Crystal & Method & Longitudinal sound speed [km s⁻¹] & Speed of sound (shear) [km s⁻¹] & ΘD [K] & experimental value \\
\hline
bcc Li & r2SCAN & 5.90 & 2.88 & 312 & longitudinal speed of sound = 6030 m/s (bcc, 293 K), transverse speed of sound = 2820 m/s (at 12 MHz), Debye temperature = 344 K (low-temperature value) \\